Simulation summary

reaction Co(NO)* → Co* + NO* on Si-terminated CoSi2(111) precovered with 2.7 Co per nm², in-plane cell area 1.12 nm² / rev-vdW-DF2 (remark: the program warned about an electronic state) / Co–N distance in the transition state, breaking bond: 2.42 Å / ν‡ (magnitude of the imaginary frequency, fixed slab): 117 cm⁻¹ / Bader charge on the adsorbate in the transition state (net): -0.92 e / ZPE correction to the forward barrier: -0.07 eV
reaction Co(tmeda)Cl* → CoCl* + tmeda* on Co/Si-terminated CoSi(100), tmeda: tetramethylethylenediamine / rev-vdW-DF2 (remark: the barrier may be far too high, as the path may not begin at the reactant's lowest pose; DFT didn't follow the whole path) / Co–N distance in the transition state, breaking bond: 3.05 Å / ν‡ (magnitude of the imaginary frequency, fixed slab): 18 cm⁻¹ / Bader charge on the adsorbate in the transition state (net): -0.57 e / ZPE correction to the forward barrier: -0.07 eV
the reaction Co(Me-amd)* → Co* + Me-amd* on Al/Co-terminated CoAl(110), Me-amd: N,N'-dimethylacetamidinate / rev-vdW-DF2 (remark: the program warned about an electronic state) / Co–N distance in the transition state, breaking bond: 2.44 Å / ν‡ (magnitude of the imaginary frequency, fixed slab): 51 cm⁻¹ / Bader charge on the adsorbate in the transition state (net): -0.95 e / ZPE correction to the forward barrier: 0.01 eV